According to DFT-r2SCAN, the (010) surface of CaAg2Bi2 (Cmcm) (remark: on the Ca side of (010), N next to Ca, H to Ag and Ca) has an energy of NH3's fragments side by side in r2SCAN of 0.31 eV.

At the DFT-r2SCAN level, orthorhombic ScCoGe(1 0 1) surface (#62) (without spin polarization) shows a surface energy of 1.45 J/m2.

At the DFT-r2SCAN level, trigonal CaZn<sub>2</sub>As<sub>2</sub> (#164) shows an energy of the cheapest swap of two unlike atoms of 2.69 eV.

At the DFT-r2SCAN level, interstitial Cl in ZrTiN2 (R-3m) (remark: with the framework broken) shows a binding energy of one added Cl atom of -7.50 eV.

At the band alignment in G0W0 (on r2SCAN's bands) level, trigonal AlSiTe<sub>3</sub>(0001) surface (#162) shows an ionisation energy by G0W0 at the most stable face of 6.21 eV and an electron affinity by G0W0 of 4.37 eV.

According to DFT-r2SCAN, tetragonal Ni<sub>5</sub>Ga<sub>2</sub>Sb (#139) has a volume of 12.3 Å³/atom.

At the r2SCAN, against HSE06's band edges level, cadmium substituting for bismuth in mullite-type Bi<sub>2</sub>Al<sub>4</sub>O<sub>9</sub> shows a defect's acceptor level, above the valence-band top of 1.08 eV and a defect's deepest level, from the nearer band edge of 1.08 eV.

At the DFT-HSE06 level, monoclinic Ag<sub>2</sub>CdSiTeSe<sub>3</sub> (#8) shows a bulk modulus in HSE06 of 47 GPa, a shear modulus in HSE06 of 16 GPa and a Young's modulus in HSE06 of 43 GPa.